Within PET-MAD-S 1.6 (machine-learned potential), CdZn5O6 (space group Cm) (ε_biax = +0.8% in the (100) plane) is found to have an atomic volume of 12.5 Å3/atom.
Within PBEsol, SrCaZr2O6 (space group I-42m) is found to have a hole conductivity effective mass (directional harmonic mean) of 0.956 m₀.